Simulation summary

compound & space group & case & functional & remark & result \\
\hline
trigonal Ta₂CN & P3m1 & (0001)-plane biaxial strain: -3% & r²SCAN & - & mean atomic volume 13.0 Å^3/atom \\
monoclinic ordered Mg₀.₂₅Cd₀.₅Zn₀.₂₅O & Pm & (100)-plane biaxial strain: -1.6% & MACE-MPA-0 (machine-learned potential) & - & elastic strain energy 3.178 meV per atom; average of the two in-plane principal stresses (tension taken as positive) -2.266 GPa \\
monoclinic ordered W₀.₈Mo₀.₂C & Cm & uniaxial [010] strain of -3%, laterally clamped & MACE-MPA-0 (machine-learned potential) & - & elastic strain energy 24.02 meV per atom; applied uniaxial stress (σ > 0 for tension) -25.96 GPa \\
trigonal Na₂CoGaO₄ & P3̄m1 & - & GW (G0W0 from PBE) & - & calculated band gap 1.88 eV \\
rhombohedral Ga₃SbTe₆ & R3m & - & vdW-DF-cx & - & density of states N(E) averaged over approximately EF ± 0.2 eV 0.399 states/eV per atom \\
In2Sb2Se3Te3 & Imm2 & -1% uniaxial strain along [001] & r²SCAN & - & elastic strain energy 0.352 meV per atom; applied uniaxial stress (σ > 0 for tension) -0.357 GPa \\
monoclinic K₄P₃Cl₃ & Cm & - & rev-vdW-DF2 & doubtful: it relaxed to a cell whose proportions differ from the given one's by over 8% & mean atomic volume 35.6 Å^3/atom \\
Ga2AlP2As & P3m1 & - & AM05 & - & electron effective mass 0.13 m₀ \\
orthorhombic Cu₂AlSb & Pmn2₁ & - & GGA-PBE & - & maximum first-shell bond length around aluminum 2.640 Å \\
RuCoNiSi6 & I4mm & at 3 GPa & r²SCAN & - & ΔV/V0 -1.543 % \\
monoclinic TiMoCo₂Si₂ & P2₁/m & - & GGA-PBE & - & calculated band gap 0.00 eV \\
MoTi3NbN5 & I4mm & - & r²SCAN & - & calculated band gap 0.00 eV \\
rhombohedral ordered RuSn₀.₇₅Si₀.₂₅ & R3 & - & PET-OMat-S (machine-learned potential) & without LO-TO splitting & top zone-centre optical mode 346 cm⁻¹ \\
orthorhombic In₂AuSb₃ & Imm2 & - & PBE+D3 & - & density of states N(E) averaged over approximately EF ± 0.2 eV 0.443 states/eV per atom \\
BAl2As3 & P3m1 & - & GW (G0W0 from PBE) & - & calculated smallest direct gap 1.053 eV \\
AgCuAu2Sn2 & Immm & -0.75% uniaxial strain along [001] & PBE+D3(BJ) & - & density of states N(E) averaged over approximately EF ± 0.2 eV 0.331 states/eV per atom \\
orthorhombic ordered Sr₀.₅Ca₀.₅RuO₃ & Imm2 & under uniaxial strain of +1.5% in the [100] direction & GGA-PBEsol & - & density of states N(E) averaged over approximately EF ± 0.2 eV 0.541 states/eV per atom; degree of spin polarisation around EF -21.97 %; highest spin magnetic moment among all atomic sites 0.953 Bohr magnetons; elastic strain energy 1.476 meV per atom; applied uniaxial stress (σ > 0 for tension) 2.771 GPa \\
ZrRu3C & Pm-3m & - & GGA-PBE & - & a-axis length 4.088 Å; density 9.877 g/cm3; mean NN distance 2.213 Å \\
hexagonal LiCo₆P₄ & P6̄m2 & (101̄0)-plane biaxial strain: +4.5% & revTPSS & - & mean atomic volume 11.5 Å^3/atom \\
monoclinic Ni₃Al₄ & C2/m & uniaxial [010] strain of +1%, laterally clamped & GGA-PBEsol & - & calculated band gap 0.00 eV \\
monoclinic ordered TiTa₀.₅Nb₁.₅N₃ & Cm & (100)-plane biaxial strain: -1.2% & GGA-PBE & - & maximum first-shell bond length around tantalum 2.191 Å; relative change in the (100) interplanar spacing 0.467 % \\
orthorhombic ordered Hf₀.₅Ti₀.₅GeSi & F222 & - & GGA-PBEsol & - & mean atomic volume 15.6 Å^3/atom \\
tetragonal HfTaCN & P4/mmm & - & PET-OMAD-S (machine-learned potential) & - & lowest zone-center optical phonon frequency (negative if imaginary) 131.5 cm⁻¹ \\
Mg3GaAlO6 & R3m & +1% uniaxial strain along [0001] & r²SCAN & - & ⟨ε⊥⟩ -0.234 % \\